First-principles data

Calculations on FeAs2 in Pnnm with HSE06 yield a theoretical minimum direct energy gap of 1.75 eV. With r²SCAN, we obtain for orthorhombic zirconium zinc telluride (Zr₇Zn₂Te₂) in No. 44 (no spin) a formation enthalpy of -0.5 eV atom⁻¹. With PBE, we obtain for cubic sodium zinc phosphide (NaZnP) in No. 216 a net magnetic moment μ of 0.0 μB per atom. With HSE06+D3, we obtain for tetragonal barium lead fluoride (BaPbF₄) in No. 129 a theoretical Eg of 5.3 eV. Calculations on scheelite europium arsenate with PBEsol with Hubbard-I f levels yield a DFT+Hubbard-I bandgap, when zero or bounded by a 4f state of 3.3 eV. With HSE06, we obtain for SrAl2O(BO3)2 in R32 a theoretical minimum direct energy gap of 6.45 eV. Calculations on tetragonal cadmium gold iodide (CdAuI₃) in No. 98 with PBE yield a formation enthalpy of -0.4 eV atom⁻¹. With r2SCAN+rVV10, we obtain for orthorhombic cesium copper chromium fluoride (CsCuCrF₆) in No. 74 a net magnetic moment μ of 0.0 μB per atom. Calculations on cubic rhodium arsenide (Rh₂As) in No. 225 with the RPA on formation and cohesion (on PBEsol's orbitals) yield a RPA cohesive energy of 5.00 eV atom⁻¹. Calculations on trigonal potassium nickel telluride (KNi₂Te₃) in No. 164 with PBE yield a ρ of 5.08 g/cc, an energy above the convex hull of competing phases of 29 meV atom⁻¹ and a cohesive energy per atom of 3.32 eV atom⁻¹. With PBE force theorem, mean field, we obtain for Sr2CrOsO6 in I4/m (transition: Curie) a Curie temperature TC in the mean-field approximation (force theorem) of 896 K. Calculations on tetragonal barium strontium vanadium oxide (Ba₃Sr₄V₂O₁₁) in No. 139 with r2SCAN+U+rVV10 yield a highest magnetic moment on any atom of 0.76 μB, a volume magnetization μ0M of 0.00 T and a ferromagnetic stabilization energy relative to the lowest competing magnetic order of -68.3 meV per magnetic atom. Calculations on La3Ni in Pnma with r²SCAN yield a ρ of 6.48 g/cc, an energy above the convex hull of competing phases of 0 meV atom⁻¹, a cohesive energy per atom of 4.28 eV atom⁻¹ and a density of states at the Fermi level of 1.08 per eV per atom. Calculations on monoclinic sodium lead chloride (Na₃PbCl₆) in No. 14 with r2SCAN+rVV10 yield a theoretical Eg of 0.2 eV. With r²SCAN, we obtain for Na5Au13 in R3m a net magnetic moment μ of 0.0 μB per atom. Calculations on tetragonal rubidium calcium arsenide (RbCaAs) in No. 129 with HSEsol yield a theoretical Eg of 2.0 eV.